r2SCAN+rVV10 run on NaGdHg30Se8S24 (space group Cm) (remark: the magnetic order is undecided) finished: largest local moment = 6.96 μB, μ_0M_s = 0.05 T, energy of the lowest non-ferromagnetic order relative to the ferromagnetic state = 0.0 meV per magnetic atom
r2SCAN meta-GGA run on cubic CuTi2S4, (1 0 0) surface, slab: large finished: Ead of H using r²SCAN = 0.32 eV, adsorption energy of OH calculated with the r²SCAN functional = -0.54 eV, r2SCAN adsorption energy of H relative to that of OH = 0.87 eV
r2SCAN meta-GGA run on ScTi8O6 (space group P2/c), helium interstitial finished: binding energy of a single interstitial He atom = -0.69 eV, excess volume of the cell with one added He atom over the pristine cell = 2.7 Å³, ΔM_tot of the cell on adding one He atom = 0.00 μB
HSE06 hybrid DFT run on calcium oxide (space group Fm-3m) finished: calculated band gap = 3.01 eV [lab value: CaO (NaCl type, Fm-3m): band gap 7.0 eV (approximate value)]
r2SCAN meta-GGA run on Mn2CoBe3 (space group P63/mmc) finished: B0 = 124 GPa
HSE06 hybrid DFT run on Ba2ZrSe2S2 (space group Pbam) finished: calculated minimum direct band gap = 2.20 eV, calculated band gap with SOC = 2.15 eV
r2SCAN+rVV10 run on Mg5Sn3P6Te2 (space group I-43m), (211) surface (remark: may be polar) finished: specific surface energy = 0.86 J/m²
r2SCAN meta-GGA run on Pd5Tl3 (space group C2/c), (1 1 1) surface finished: specific surface energy = 1.01 J/m²